Calculated properties

When CsCuBr3 in I4/mmm (+0.8% uniaxial strain along [001]) is calculated with PBEsol+DMFT, the max. long-lived d moment (PM state) is 0.011 μ_B and the largest unscreened (instantaneous) d-shell local moment is 0.468 μ_B. When triiron boride in I-42m is calculated with PBEsol+DMFT, the max. long-lived d moment (PM state) is 0.969 μ_B, the largest unscreened (instantaneous) d-shell local moment is 1.990 μ_B and the mass enhancement m*/m is 2.164.